Computed values

Crystal & Symmetry & Theory & Theoretical excess of the least direct gap over the band gap by DD-RSH-CAM [eV] \\
\hline
HfBrCl & P$\bar{3}$m1 & DD-RSH-CAM with spin-orbit coupling & 0.96 \\
Ag$_{2}$BeCl$_{4}$ & Fd-3m, cubic & DD-RSH-CAM with spin-orbit coupling & 0.00 \\
MgIn$_2$Se$_4$ (magnesium indium selenide) & I$\bar{4}$ & DD-RSH-CAM with spin-orbit coupling & 0.00 \\
Bi(IO3)2Br & C2 & DD-RSH-CAM with spin-orbit coupling & 0.06 \\